First-principles data

| formula | symmetry | system | functional | remark | result |
|---|---|---|---|---|---|
| Fe–Rh pair (neutral atoms, isolated) | - | lowest electronic state found, relative to the separate atoms | scalar-relativistic MP2 | not checked against measurements | pair potential V(r) at r = 0.7 Å 541.8 eV; pair potential V(r) at r = 0.8 Å 305.1 eV; pair potential V(r) at r = 0.9 Å 177.7 eV; pair potential V(r) at r = 1 Å 104.3 eV; pair potential V(r) at r = 1.1 Å 60.11 eV |
| hydroxylated monoclinic HfO2(001) (bridging OH density 7.6 nm⁻²) | - | band of the O-H stretch of OH bonded to two Hf (one mode per cell) at the reacting site before the step O-H* + SiMe3(NMe2) → O-SiMe3* + HNMe2, 1.1 nm² cell | rev-vdW-DF2 | not checked against measurements | out-of-plane IR intensity per cell 11 km/mol |
| gaseous Ru(C2H4)(CO)2 | - | name: dicarbonyl(ethylene)ruthenium | ωB97M-V//ωB97X-D3(BJ) | not checked against measurements; unsure, as CCSD(T) disagrees | AIE 6.95 eV |
| LaPd2Al3 | P6/mmm | r2SCAN structure | LAK + Boltzmann transport with a constant mean free path | the same calculation in r2SCAN missed its lab check | ordinary R_H at 295 K (H ∥ a, low-field limit, negative if electron-like) 0.086 ×10⁻¹⁰ m³/C; ordinary part of the weak-field Hall coefficient at 295 K for H//c (R_H < 0 if electron-like) 1.43 ×10⁻¹⁰ m³/C; direction-averaged ordinary low-field Hall coefficient R_H at 295 K (negative for electrons) 0.534 ×10⁻¹⁰ m³/C |
| bare Pt(111) | - | HfCl4 adsorbed on a full inhibitor layer of ethanol (bound by EtOH → C2H5O* + ½ H2; 4.2 per nm²), 1.67 nm² cell, gas at 10 Pa | transition-state theory on rev-vdW-DF2//r2SCAN+rVV10 | not checked against measurements; the reference layer relaxed to a lower form; with estimated vibrations | log10(equilibrium coverage) of the molecularly adsorbed species at 250 °C, as a fraction of sites and with reactions neglected -1.9 |
| ZnEt2 adsorbed on Si0.5Ge0.5(100), with OH on each dimer's Si and H on its Ge, on alternate sides of the row | - | coverage 0.82 per nm², intact | ωB97M-V//r2SCAN+rVV10 | not checked against measurements; one random arrangement of the alloy; at best metastable, as a reacted form is lower in r2SCAN+rVV10 | binding energy to the surface (negative if bound) -0.84 eV |
| HfCl4 adsorbed on α-quartz SiO2(10-10) with 7.6 vicinal silanols per nm² | - | coverage 0.76 per nm², intact | CCSD(T)-corrected RPA+rSE//r2SCAN+rVV10 | not checked against measurements | binding energy to the surface (negative if bound) -0.95 eV |
| the aqueous oxidation of the Ge-Si bond of Ge(OSiH3)2(SiH3)-SiH3 (a cluster model of SiGe under its native oxide) by H2O2 | - | 3 further explicit waters, etchant at 1 mol/L, multistep oxidation | ωB97M-V/SMD//B3LYP-D4 | this method missed its lab check; ωB97M-V's barriers for Ge and SiGe are far above those from measured etch rates | electronic part (gas phase) of the Gibbs activation barrier at 25 °C 21.8 kJ/mol; contribution of implicit solvation to the free energy of activation at 25 °C 22.3 kJ/mol; zero-point energy contribution to the Gibbs free energy of activation at 25 °C 0.2 kJ/mol; thermal enthalpy part of the Gibbs energy barrier at 25 °C 0.7 kJ/mol; entropic component of the activation free energy (−TΔS, 25 °C) 50.4 kJ/mol |